Simulation summary

Calculations on MgW (Cmmm) (under -1% of biaxial strain in the (010) plane) with PBEsol yield a density of states within about 0.4 eV of the Fermi level of 0.574 states/eV per atom.
Calculations on a two-dimensional crystal of VPt2Se6 (C2/m) (number of layers: 2) with r2SCAN+rVV10 (remark: doubtful: the cells may differ in a second way, such as a distortion that only some of them made, so their differences needn't come from the stated change) yield a largest spin moment on one atom of 1.375 μB.
Calculations on Ge substituting for Ga in NaGaSi2O6 (C2/c) (1 in 4) with PBE yield a calculated widest gap near the Fermi level of 3.003 eV and a calculated gap between filled and empty levels of 0.000 eV.
With SCAN, we obtain for Ge_P in Al3PAs2 (P3m1) (+1.2% biaxial strain in the (0001) plane (cubic {111}), 1 in 4 substituted) a calculated widest gap near the Fermi level of 1.398 eV and a calculated gap between filled and empty levels of 0.000 eV.
With PBE, we obtain for the (100) facet of TaWSi4 (C2/m) (8.0 Å slab) a surface energy of 2.12 J/m².
With PBEsol, we obtain for F_O in rutile-type zirconia (1 out of 16) a substitution energy of 1.07 eV.
With r2SCANh, we obtain for Al3Ga3As4Sb2 (Cm) a calculated band gap of 1.58 eV.
With PBEsol, we obtain for the (001) facet of bcc iron (Im-3m) (12.5 Å slab) a surface energy of 3.06 J/m². In experiments on Fe (Im-3m), the mean surface energy is 2.1 J/m² (generally measured just below the melting point).
With PBE+D3(BJ), we obtain for a sheet of Hf2TiS6 (C2/m) (1 layer) a cleavage energy of 0.42 J/m².
Calculations on a two-dimensional crystal of ordered InSe0.5S0.5 (Cm) (1-layer) with SevenNet-l3i5+D3(BJ) (machine-learned potential) yield a cleavage energy of 0.27 J/m².
With PBEsol, we obtain for the (110) facet of V2MnFe (P4/mmm) (4.0 Å slab) a work function of 4.72 eV.
Calculations on Pd6Au3In2Bi (Fmmm) with PBEsol yield a lattice constant a of 5.955 Å, a lattice constant b of 5.958 Å and a lattice constant c of 22.74 Å.